Simulation summary

## Mg3CuGa12 [P4/mmm]
r2SCAN results
elastic constant (C11): 85.1 GPa
elastic constant (C12): 50.5 GPa
elastic constant (C13): 49.1 GPa
elastic constant (C33): 86.5 GPa
elastic constant (C44): 1.6 GPa
elastic constant (C66): 7.5 GPa

## ZnInPS [R3m, rhombohedral]
r2SCAN results
elastic constant (C11): 119 GPa
elastic constant (C12): 46.6 GPa
elastic constant (C13): 40.0 GPa
elastic constant (C33): 131 GPa
elastic constant (C44): 28.2 GPa
elastic constant (C14): -10.9 GPa

## H4N2SO2 [Fdd2, orthorhombic]
r²SCAN+rVV10 results
elastic constant (C44): 12.5 GPa
elastic constant (C55): 11.9 GPa
elastic constant (C66): 15.7 GPa

## Sr6Ag5Zn [Cmmm, orthorhombic]
r2SCAN results
elastic constant (C11): 53.0 GPa
elastic constant (C12): 17.6 GPa
elastic constant (C13): 21.8 GPa
elastic constant (C22): 53.3 GPa
elastic constant (C23): 21.6 GPa
elastic constant (C33): 49.6 GPa

## Zn2SnGeN4 [I-4, tetragonal]
r2SCAN results
elastic constant (C11): 229 GPa
elastic constant (C12): 132 GPa
elastic constant (C13): 138 GPa
elastic constant (C33): 238 GPa
elastic constant (C44): 122 GPa
elastic constant (C66): 117 GPa

## Cu2S [Pnma]
r2SCAN results
elastic constant (C11): 76.6 GPa
elastic constant (C12): 16.2 GPa
elastic constant (C13): 53.8 GPa
elastic constant (C22): 154 GPa
elastic constant (C23): 73.3 GPa
elastic constant (C33): 161 GPa

## tavorite-type lithium titanyl phosphate
r2SCAN results
elastic constant (C45): -1.4 GPa
elastic constant (C46): -9.5 GPa
elastic constant (C56): -5.6 GPa

## HgZnS2 [I-42d]
r2SCAN results
elastic constant (C11): 88.1 GPa
elastic constant (C12): 59.7 GPa
elastic constant (C13): 58.6 GPa
elastic constant (C33): 83.5 GPa
elastic constant (C44): 33.8 GPa
elastic constant (C66): 34.8 GPa